r2SCAN+U predicts that NiMg2O3 (P3112, #151) has a largest atomic magnetic moment of 1.68 μ_B, a net magnetization of 0.00 T and a ferromagnetic stabilization energy relative to the lowest competing magnetic order of -41 meV per magnetic atom.

HSE06 predicts that Bi2S3 (Pnma, #62) has a computed smallest direct band-gap energy Eg,dir of 1.83 eV. When Bi2S3 (Pnma) is measured, the smallest direct gap is 1.7 eV (electrodeposited film).